{"compound": "shorted FeCAP made of (001)-oriented Pca21 Hf0.5Zr0.5O2 and (111)-oriented, titanium-terminated TiN electrodes", "system": "8 cation planes thick, ordered alloy, rock-salt TiN strained to fit the film, abrupt single-domain model, polarization counted from cubic fluorite, with Ta in place of all the outermost cations and 1/2 O added for each outermost cation at its top interface", "method": "RPBE on r2SCAN+rVV10 geometries", "remark": "not checked against measurements; such voltages were far off in lab checks, mostly with the wrong sign", "(φn^top − φn^bottom)/e at zero displacement field [V]": 0.58}
{"compound": "amorphous HfO2 with 6.7 OH per nm²", "system": "Si atom (bonded to 3 Cl and Si, and to 2 O of the surface) of intact adsorbed Si2Cl6, coverage 0.84 per nm²", "method": "r2SCAN on r2SCAN+rVV10 geometries", "remark": "one small patch, and a learned potential made the glass; at best metastable, as a reacted form is lower", "Si Bader charge (ground state) [e]": 2.56, "final-state partial charge on Si from Bader analysis, including the charge of the core hole [e]": 1.68, "adsorbate's uptake of Bader electrons in response to core ionisation (overstates the charge transfer)": 0.35}
{"compound": "initially adsorbate-free Cu(111) slab with I added at an areal density of 1.5 nm⁻²", "system": "recoil ejection of CuI from the surface, kick along the outward normal to the group CuI as a whole with ligands that it shared with its neighbours, which has 9 Cu-Cu and 2 I-Cu bonds to the surface and whose Cu lies 2.22 Å below the highest atom, 0.66 nm² cell at 0 K", "method": "PBEsol on r2SCAN geometries", "remark": "the same calculation in r2SCAN missed its lab check on differences between elements' cohesive energies", "ΔE for removal of neutral CuI to infinity (all atoms frozen) [eV]": 5.12}
{"compound": "surface reaction Ti(CH3)_ads → Ti(CH2)_ads + H_ads on Ti5Si3(0001), Si/Ti termination", "method": "harmonic transition-state theory on rev-vdW-DF2", "remark": "this method missed its lab check on barriers; the program warned about an electronic state", "base-10 logarithm of the forward reaction rate constant in s⁻¹ at 200 °C": 6.0, "base-10 logarithm of the forward reaction rate constant in s⁻¹ at 300 °C": 7.1, "base-10 logarithm of the forward reaction rate constant in s⁻¹ at 400 °C": 7.9, "log10(k_rev/s⁻¹) at 300 °C, per site at unit coverages": -1.2}
{"compound": "O(2×2)/Ru(0001) surface with hcp-site O at 1/4 ML coverage", "system": "C atom (bonded to H, 2 C and Ni; one of 4 alike) of intact adsorbed NiCp2, adsorption density 0.99 nm⁻²", "method": "r2SCAN+rVV10", "remark": "partly dissociated, with a bond stretched by over 18%", "d_C-H [Å]": 1.08, "smallest bonded C–C distance [Å]": 1.40, "C-C bond length (max) [Å]": 1.43, "d_C-Ni [Å]": 2.30, "height above the topmost non-hydrogen atom of the adsorbate-free surface [Å]": 2.6}
{"compound": "P substituted at the W position in non-crystalline W50Si20N30", "system": "average over sites", "method": "PBEsol on r2SCAN geometries", "remark": "not checked against measurements; a learned potential made the glass", "substitution energy relative to bulk P and bulk W [eV]": 1.13}
{"compound": "an isolated pair of neutral Re and Os atoms", "system": "lowest electronic state found", "method": "scalar-relativistic r2SCAN", "ΔE from the lowest to the next-lowest electronic configuration found at R = 1.6 Å [eV]": 0.81, "ΔE from the lowest to the next-lowest electronic configuration found at R = 1.8 Å [eV]": 0.85, "ΔE from the lowest to the next-lowest electronic configuration found at R = 2 Å [eV]": 0.68}
{"compound": "AlP", "space_group": "F-43m, #216", "system": "(111)[-1-12] shear loading, all other σij = 0", "method": "DFT (r2SCAN)", "true (Cauchy) shear stress when sheared by 21% [GPa]": 10.9, "true (Cauchy) shear stress when sheared by 24.5% [GPa]": 12.8}
{"compound": "hydroxylated bixbyite Y2O3(111) surface with 3.1 bridging OH groups per nm²", "system": "C atom (in C5HF6O2; bonded to O and 2 C; one of 2 alike) of reacted hexafluoroacetylacetone (enol) (split into C5HF6O2 (on Y) and H (on O)), adsorption density 0.52 nm⁻²", "method": "PBEsol ΔSCF on r2SCAN+rVV10 geometries", "remark": "its lab check passed, but had no case like this; other products may be lower; less sure, as electrons probably drifted into a level that the hole pulls down", "C 1s BE (vs. E_vac of the adsorbate-free surface, one-point calibration to experiment) [eV]": 291.67}
{"compound": "beta-N4Si3", "system": "Ge_Si–Ge_Si, charge -1, spin 1/2, about C1 symmetry, nucleus: Ge with 4 N at 1.81 to 1.83 Å, part of the defect, 3.2 Å from the atom with the most spin", "method": "DD-PBE0 on HSE06 geometries", "remark": "this charge is never the stable one; the isotropic part lacks core polarization", "⁷³Ge isotropic HF parameter a [MHz]": 0.01, "anisotropic ⁷³Ge hyperfine coupling constant b (A∥ = a + 2b) [MHz]": -0.15}
{"compound": "loss of one Br atom from adsorbed SiBr3I to the surface, forming SiBr2I* and Br*, on Si-terminated Mo5Si3(110)", "method": "rev-vdW-DF2", "remark": "this method missed its lab check; DFT didn't follow the whole path", "activation energy (Ea) relative to the adsorbed reactant state [eV]": 0.10, "ETS − E(gas-phase reactant) [eV]": -0.69}
{"compound": "amorphous Ga-Zn oxide (Ga:Zn = 1:1)", "system": "Ga atom (bonded to 4 O at 1.82 to 1.87 Å), defect-free, quenched sample 7", "method": "LAK on r2SCAN geometries", "remark": "such values missed their lab check; a learned potential made the glass", "⁷¹Ga QCC (C_Q) [MHz]": 8.8}
{"compound": "SiF4 + BBr3 → SiBrF3 + BBr2F TS (ligand exchange, gas phase)", "system": "S = 0 pathway", "method": "ωB97X-D3(BJ)", "forming B–F bond length [Å]": 1.56, "forming-bond B-F Mayer BO": 0.66}
{"compound": "Ga_i near the a-Al2O3/a-InGa3Zn2O8 interface", "system": "1.8 Å into amorphous InGa3Zn2O8 from interface 1, bonded to 4 O at charge +3 and to 3 O + 1 Zn at charge +1", "method": "hybrid DFT (HSE06)", "remark": "one site in one model; this method missed its lab check", "Fermi-contact term A_iso for Ga-69, atom of highest spin density, q = +2 [MHz]": 3347.3}
{"compound": "phosphorus substituting for silicon with added hydrogen close to the interface between Si4O5N2 and Si(001)", "system": "1.0 Å on the silicon side of interface no. 1", "method": "DFT (r2SCAN)", "remark": "one site in one model; not checked against measurements", "detachment energy of hydrogen as a free atom, with the charge state staying at +1 [eV]": 1.83, "detachment energy of hydrogen as a free atom, with the charge state staying at 0 [eV]": 3.01, "H detachment energy to a free atom (electron chemical potential at the Si valence band top, positive if bound) [eV]": 2.17, "energy gained on binding a free hydrogen atom when the Fermi level lies at silicon mid-gap [eV]": 2.55, "binding energy referenced to a single H atom in vacuum (n-type limit with EF at the Si CBM, positive for exothermic binding) [eV]": 2.92}
{"compound": "BSG oxide with a 4:15 B-to-Si atomic ratio (simulation cell Si30B8O72)", "system": "one CO2 molecule, at one cell's bottleneck, in a ring of 6 Si, 1 B and 7 O atoms, centred 1.88 Å from the nearest atom of the undisturbed glass, closest contact C to O 2.43 Å", "method": "PBE0-D3(BJ) on r2SCAN+rVV10 geometries", "remark": "not checked against measurements; the glass is a bond-switching model", "permeation activation energy EP (maximum along the most favorable pathway through the glass, measured from the free gas) [eV]": 1.18, "migration barrier from the lowest-energy site to the highest saddle point on the most favorable path through the glass [eV]": 1.57}
{"compound": "4H-CSi", "space_group": "P6_3mc, #186", "system": "Ba_C, 4H phase, h site of the C sublattice, +2 charge state, spin moment 2 μB, excluding scattering by free carriers, isotropic average", "method": "HSE06 (partly with r2SCAN force constants) + T-matrix and Boltzmann transport", "remark": "the same calculation in r2SCAN missed its lab check on dopants that give free carriers; the defect's scattering is probably a little low; leaves out scattering by the defect's spin or reorientation; rough, as it's largely extrapolated to long waves; from a small supercell, whose images affect the defect strongly", "κ_lat(300 K) at a defect concentration of 1×10²¹ cm⁻³ [W m⁻¹ K⁻¹]": 36.6}
{"compound": "reaction NiCp(NO)* → Ni(Cp)* + NO* on Si-terminated NiSi2(111) precovered with 5.2 I per nm²", "system": "A = 1.15 nm²", "method": "rev-vdW-DF2", "remark": "this method missed its lab check on clean surfaces' barriers; it binds differently on the clean surface", "transition-state destabilization relative to the clean surface, both energies referenced to the gas (positive = less stable) [eV]": 0.87}
{"compound": "a-Ga-Zn-O (cation ratio Ga:Zn = 2:1)", "system": "O atom (bonded to 2 Ga and 1 Zn at 1.82 to 1.97 Å), pristine, quenched model 5", "method": "LAK on r2SCAN geometries", "remark": "such values missed their lab check; a learned potential made the glass", "¹⁷O quadrupolar coupling constant C_Q [MHz]": 3.53}
{"compound": "the reaction (CH3)3CNH2* → CH3C(CH2)(CH3)NH2* + H* on Co(0001)", "method": "harmonic transition-state theory on rev-vdW-DF2", "remark": "this method missed its lab check on barriers", "base-10 logarithm of the forward reaction rate constant in s⁻¹ at 200 °C": 5.0, "base-10 logarithm of the forward reaction rate constant in s⁻¹ at 300 °C": 6.2, "base-10 logarithm of the forward reaction rate constant in s⁻¹ at 400 °C": 7.2, "log10(k_rev/s⁻¹) at 300 °C, per site at unit coverages": 6.9, "log10 of the reaction probability per incident gas molecule at 300 °C": -1.5}
{"compound": "thermal ALD of ScSi on Sc/Si-terminated ScSi(010) (axes c < a < b) from Sc(Me-amd)Cp2, then SiH3CH3", "system": "doses: 10 Pa for 2 s then 100 Pa for 10 s, with 5 s purges, Me-amd: N,N'-dimethylacetamidinate", "method": "a mean-field microkinetic model on rev-vdW-DF2 (worse than guessing on published processes)", "remark": "this model missed its lab check; the model has no silicide that is richer in Si; the precursor already loosens a ligand as it lands; the model has no sink for the precursor's carbon, so any that stays limits growth; no growth of ScSi, with solid SiC favoured; that may be false, as this functional puts deposition too far uphill", "net Sc atom uptake per ALD cycle at 100 °C [atoms/nm²]": 0.00, "net Sc atom uptake per ALD cycle at 200 °C [atoms/nm²]": 0.00, "net Sc atom uptake per ALD cycle at 300 °C [atoms/nm²]": 0.00, "net Sc atom uptake per ALD cycle at 400 °C [atoms/nm²]": 0.00}
{"compound": "Pca2₁ Hf0.5Zr0.5O2 with 3.12% Mg on cation sites, compensated by vacancies on 1.56% of O sites", "system": "(001) epitaxial film, biaxial strain of +1%, alloy modelled by one Zr16Hf15MgO63 SQS, spatially uniform switching where the spacer layers turn polar and the polar layers turn into spacers", "method": "DFT (r2SCAN)", "remark": "the same calculation in r2SCAN+rVV10 missed its lab check; real films switch at far lower fields", "forward-switching intrinsic Ec, from the steepest gradient of the energy–polarization path [MV/cm]": 25.8, "ideal coercive field from the steepest point of the switching energy profile, backward [MV/cm]": 30.2}
{"compound": "amorphous LaAlO3", "system": "reaction La-O + HCl → La-Cl + H-O of one molecule with one La-O bond, at one 2.6 Å bond picked for a low product, with the attacked La bonded to 7 O, and the leaving O to 4 La at angles of 97°, 113° and 126° to the bond", "method": "PBE0-D3(BJ) on r2SCAN+rVV10 geometries", "remark": "the same calculation in r2SCAN+rVV10 missed its lab check on reaction energies; a learned potential made the glass; other bonds change too; the search is unsure in glasses with a metal; the molecule falls apart with no barrier", "product-state energy with the free molecule plus empty glass as the zero of energy (negative = more stable) [eV]": -1.75}
{"compound": "amorphous In-Ga-Zn oxide (In:Ga:Zn = 2:3:1)", "system": "Ga atom (with a share of the trapped electrons; neighbours O at 1.86, 1.92, 2.01 and 2.35 Å; nearest metal In at 2.76 Å; 3.54 Å from the defect) at an O vacancy holding one H (charge -1; as H on metal; the missing O was bonded to 2 In, 1 Ga and 1 Zn; nearest metals In at 2.1 Å, Zn at 2.1 Å, Ga at 2.3 Å, In at 2.9 Å and Ga at 3.4 Å)", "method": "HSE06 on r2SCAN geometries", "remark": "such values missed their lab check; a learned potential made the glass; it may ionize in a larger cell; metals trap two of the electrons, and in HSE06 such forms are almost never as stable as charge +1", "⁷¹Ga QCC (C_Q) [MHz]": -10.1, "EFG tensor asymmetry": 0.62}